First-principles data

PBEsol on HSE06 geometries run on beta-Si3N4, (C_Si + C_N) complex, charge +2, spin 1/2, on the N site with 3 Si at a mean 1.73 Å, about Cs symmetry, nucleus: N with 3 Si at 1.73 to 1.76 Å, 3.04 Å from the atom with the most spin, mean of 2 alike finished: isotropic ¹⁴N hfcc = 2.69 MHz, ¹⁴N dipolar HFCC A_dip (A∥ = A_iso + 2A_dip) = 1.30 MHz, quadrupolar coupling constant CQ for nitrogen-14 = -1.80 MHz, Voronoi spin population of the atom = 0.025 electrons
r2SCAN on HSE06 geometries run on wurtzite AlN, Si_N defect, charge +1, spin 1, about Cs symmetry, nucleus: N with 4 Al at 1.86 to 1.90 Å, 3.04 Å from the atom with the most spin, mean of 2 alike (remark: in a test radical the isotropic part was over 25% off the all-electron value) finished: isotropic ¹⁴N hfcc = 9.34 MHz, ¹⁴N dipolar HFCC A_dip (A∥ = A_iso + 2A_dip) = 2.37 MHz
PBEsol on HSE06 geometries run on wurtzite GaN, (H_i + V_N) complex, charge +1, spin 1/2, about Cs symmetry, nucleus: N with 4 Ga at 1.92 to 1.95 Å, 1.92 Å from the atom with the most spin, mean of 4 alike (remark: this charge is never the stable one) finished: isotropic ¹⁴N hfcc = 19.0 MHz, ¹⁴N dipolar HFCC A_dip (A∥ = A_iso + 2A_dip) = 2.47 MHz, quadrupolar coupling constant CQ for nitrogen-14 = 0.35 MHz, Voronoi spin population of the atom = 0.055 electrons
HSE06 run on Si2N2O in Cmc21, Sb on Si's site, charge 0, spin 1/2, about C1 symmetry, nucleus: N with 2 Si at 1.69 Å and 1 Sb at 2.02 Å, 2.02 Å from the atom with the most spin finished: isotropic ¹⁴N hfcc = 52.6 MHz, ¹⁴N dipolar HFCC A_dip (A∥ = A_iso + 2A_dip) = 11.7 MHz, quadrupolar coupling constant CQ for nitrogen-14 = -2.33 MHz, asymmetry parameter of the electric-field-gradient (EFG) tensor = 0.54, Voronoi spin population of the atom = 0.220 electrons, net s-electron spin within the atom's projector augmented-wave sphere = 0.020 electrons